Calculated properties

Formula	System	Theory	Remark	Number of conduction electrons per impurity atom
Ga_Zn-doped Zn2SnO4 (P4122) at 3.12% Zn-site occupancy, 7.7×10²⁰ cm⁻³	r2SCAN cell dimensions of the dopant-free crystal, periodic neutral dopants on 6-coordinate sites with O ligands, local point group 2, spin-orbit effects excluded	LAK on r2SCAN geometries	not checked against measurements; another form is close in energy, and other methods may prefer it	1
CdTe (F-43m) with Al on 1.56% of the Cd sites (2.3×10²⁰ cm⁻³)	periodic array of neutral dopants, at the undoped r2SCAN+rVV10 lattice, no spin-orbit coupling	LAK on r2SCAN geometries	not checked against measurements	1
InGaZnO4 (R3m) with Hf on 4% of the In sites (4.9×10²⁰ cm⁻³)	crystal with Ga and Zn in separate layers, periodic array of neutral dopants, at the undoped r2SCAN lattice, site symmetry 3m, no spin-orbit coupling	TASK on r2SCAN geometries	not checked against measurements; another form is close in energy, and other methods may prefer it	1
HfS2 (P-3m1) with Br replacing 1.04% of the S atoms, i.e. 3.1×10²⁰ Br atoms per cm³	layered bulk, neutral dopants in a periodic supercell, undoped r2SCAN+rVV10 lattice parameters, without SOC	r2SCAN on r2SCAN+rVV10 geometries	not checked against measurements	1